DFT results

* Fm-3m TiN(100) on F-43m NbRuSb(110): r2SCAN+rVV10 smallest cross-interface atomic separation 2.29 Å, interface dipole -1.29 eV
* Nb4AlC3(0001) on SiGe(110): r2SCAN+rVV10 smallest cross-interface atomic separation 2.59 Å, interface dipole -0.130 eV
* Sr3Ti2O7(001) on Si(100): r2SCAN+rVV10 smallest cross-interface atomic separation 1.73 Å, interface dipole -4.05 eV
* Ta5Si3(101) on Sr2Sn(100): r2SCAN+rVV10 smallest cross-interface atomic separation 2.94 Å, interface dipole 2.36 eV
* Ni2Si(101) on SrMg2As2(0001): r2SCAN+rVV10 smallest cross-interface atomic separation 2.42 Å, interface dipole 1.82 eV
* Fm-3m Pd(110) on Ia-3 Gd2O3(110): r2SCAN+rVV10 smallest cross-interface atomic separation 2.04 Å, interface dipole 2.19 eV
* hexagonal La(0001) on ZnSiO3(110): r2SCAN+rVV10 smallest cross-interface atomic separation 2.43 Å, interface dipole -1.71 eV
* In(001) on Bi2Ru2O7(100): r2SCAN+rVV10 smallest cross-interface atomic separation 2.12 Å
* hexagonal BN(0001) on Si(111), coincidence cell 2: r2SCAN+rVV10 smallest cross-interface atomic separation 2.97 Å
* InGaSb2(001) [zincblende (100)] on Si(100), coincidence cell 2: r2SCAN+rVV10 smallest cross-interface atomic separation 2.38 Å, interface dipole -0.558 eV
* Ni(110) on tetragonal HfO2(001), coincidence cell 2: r2SCAN+rVV10 smallest cross-interface atomic separation 1.89 Å, interface dipole 0.266 eV
* SiTe2(01-11) on CdP2(100): r2SCAN+rVV10 smallest cross-interface atomic separation 2.31 Å, interface dipole 0.0140 eV
* PdCoO2(01-12) on KZnF3(110): r2SCAN+rVV10 smallest cross-interface atomic separation 1.84 Å, interface dipole 0.289 eV
* Al(100) on TaON(11-1): r2SCAN+rVV10 smallest cross-interface atomic separation 1.76 Å, interface dipole -0.154 eV
* TbAs(100) on BaCu2Se2(100): r2SCAN+rVV10 smallest cross-interface atomic separation 2.35 Å, interface dipole -0.536 eV
* MoSe2(0001) on Ge(100): r2SCAN+rVV10 smallest cross-interface atomic separation 2.76 Å, interface dipole 0.0653 eV
* Rh(111) on Rb2PtCl6(111): r2SCAN+rVV10 smallest cross-interface atomic separation 2.42 Å, interface dipole 0.446 eV
* CoAl(110) on CuBr(110): r2SCAN+rVV10 smallest cross-interface atomic separation 2.44 Å, interface dipole -0.0410 eV
* Bi2Te3(0001) on NdAlO3(01-12): r2SCAN+rVV10 smallest cross-interface atomic separation 2.03 Å
* P63/mmc Ru(10-10) on C2/m MgMoO4(110): r2SCAN+rVV10 smallest cross-interface atomic separation 2.07 Å, interface dipole 0.901 eV
* Pt2Si(100) on Gd3BiO3(100): r2SCAN+rVV10 smallest cross-interface atomic separation 1.75 Å, interface dipole 2.29 eV
* MgPd(110) on hexagonal BN(0001): r2SCAN+rVV10 smallest cross-interface atomic separation 3.25 Å, interface dipole 0.873 eV
* Ag(110) on In2O3(110): r2SCAN+rVV10 smallest cross-interface atomic separation 2.28 Å, interface dipole -0.304 eV
* B13C2(01-12) on Ag2O3(010): r2SCAN+rVV10 smallest cross-interface atomic separation 1.24 Å, interface dipole -0.930 eV
* SrGd2O4(001) on cubic C(110): r2SCAN+rVV10 smallest cross-interface atomic separation 1.41 Å
* WC(10-10) on Ge2Sb2Te5(0001), coincidence cell 2: r2SCAN+rVV10 smallest cross-interface atomic separation 2.20 Å, interface dipole 0.903 eV
* I4/mmm Gd2BiO2(001) on Fm-3m LiF(100): r2SCAN+rVV10 smallest cross-interface atomic separation 3.39 Å, interface dipole 0.233 eV
* Fe(110) on Mg2Sn(111): r2SCAN+rVV10 smallest cross-interface atomic separation 2.59 Å, interface dipole 1.87 eV
* Pm-3m BaMoO3(111) on P-3m1 Ho2O2Se(0001): r2SCAN+rVV10 smallest cross-interface atomic separation 2.06 Å, interface dipole 0.805 eV
* Pb(110) on Li2CN2(101): r2SCAN+rVV10 smallest cross-interface atomic separation 2.95 Å, interface dipole 0.798 eV
* I4/mmm RbAgO(100) on Fd-3m Si(111), fit 2: r2SCAN+rVV10 smallest cross-interface atomic separation 1.59 Å
* GaP(110) on trigonal SiO2(10-10): r2SCAN+rVV10 smallest cross-interface atomic separation 1.85 Å